First-principles data

Compound & Case & Theory & Te–ligand bond length (O donor) [Å] & Shortest bond length from Te to oxo [Å] & Longest bond length from Te to oxo [Å] & Smallest Te–O bond length to a hydroxido ligand [Å] & Longest Te–OH bond length [Å] \\
\hline
[TeO$_{2}$(HO$_{2}$)(OH)$_{3}$]²⁻ in aqueous solution & octahedral, singlet, ligand bound by 1 O, protonated at O; ligand, in any protonation state: peroxide & B3LYP-D4/C-PCM with no outer waters & 2.110 & 1.875 & 1.883 & 2.019 & 2.038 \\